Simulation summary

Calculations on CrB-type niobium monoboride(010) surface (sites: 1) with RPA, on RPBE's structures yield an OH adsorption energy (RPA) of -1.82 eV.
Calculations on a (100)-oriented surface of tetragonal calcium chromium carbide (CaCr4C4) (#87) with r²SCAN+rVV10 yield a surface energy per unit area of 2.10 J m⁻².
Calculations on tetragonal zirconium germanide (Zr3Ge2) (#127) with r²SCAN yield a net magnetization of 0.00 μB per atom.
With r²SCAN, we obtain for the (120) surface of BaCu3Al2 (Cmcm) a surface energy per unit area of 1.04 J m⁻².
Calculations on the (11-1) surface of Cd2Si2As3P (C2) with r²SCAN+rVV10 yield a surface energy per unit area of 0.81 J m⁻².
Calculations on orthorhombic yttrium silver selenide (Y2AgSe) (#63) with r²SCAN yield a lowest energy change on exchanging the positions of two dissimilar atoms of 3.03 eV.
With r²SCAN, we obtain for orthorhombic lanthanum gallium oxide (La2Ga4O9) (#55) a V/N of 13.2 Å3/atom.
Calculations on monoclinic potassium cadmium oxide (K4CdO3) (#9) with G0W0@r²SCAN yield a calculated G₀W₀ quasiparticle band gap of 3.20 eV.
With r²SCAN, we obtain for a (121)-oriented surface of orthorhombic lanthanum iridium silicide (LaIr5Si2) (#71) a surface energy per unit area of 1.86 J m⁻².
With r²SCAN, we obtain for monoclinic lithium calcium germanide (LiCa2Ge2) (#12) a shear modulus of 31 GPa and an E-modulus of 76 GPa.
Calculations on alpha-strontium metatantalate with HSE yield a low-frequency dielectric constant of 49.0. When SrTa2O6 (phase not stated) is measured, the static permittivity is 110.
With r²SCAN, we obtain for AgMgGaSe3 (Cm) a density of 4.78 g cm⁻³, an E_compound − E_competing phases of 29 meV/atom and a cohesion energy of 3.32 eV atom⁻¹.
Calculations on monoclinic K2CdN12 (#12) with r²SCAN+rVV10 yield a density of 2.61 g cm⁻³, an E_compound − E_competing phases of 200 meV/atom and a cohesion energy of 4.00 eV atom⁻¹.
Calculations on tetragonal Al2SeO6 (#136) with HSE yield a calculated minimum direct band gap of 3.49 eV.
With r²SCAN, we obtain for a (110)-oriented surface of cubic iron vanadium silicide (Fe2VSi) (#225) a r²SCAN ΔE_ads(O) of -1.506 eV.
Calculations on monoclinic magnesium aluminum nitride (Mg3Al2N4) (#15) with r²SCAN yield a V/N of 10.8 Å3/atom.